transition-state theory on r2SCAN+rVV10 (no better than guessing on published processes) predicts that the initial uptake of (ethylcyclopentadienyl)(pyrrolyl)ruthenium after the inhibitor (dimethylamino)trimethylsilane (100 Pa; a layer with a one-molecule gap in each cell wherever it stays, which leaves SiOCH with none) on bare Ru(0001) versus methylated amorphous SiO2 (a model of SiOCH), with 2.8 Si-CH3 and 1.4 OH per nm² (precursor at 10 Pa) (remark: this method missed its lab check on sticking probabilities; first steps on ideal surfaces, not a film's selectivity; one patch of a glass that a learned potential made; the slab may have a lower form; this approach missed its lab check on selectivity; uptake on Ru(0001) may be too high) has a lg of the substrate-to-substrate uptake rate ratio, Ru(0001) divided by SiOCH, T = 150 °C of 13.9, a lg of the substrate-to-substrate uptake rate ratio, Ru(0001) divided by SiOCH, T = 250 °C of 11.4 and a lg of the substrate-to-substrate uptake rate ratio, Ru(0001) divided by SiOCH, T = 350 °C of 9.7.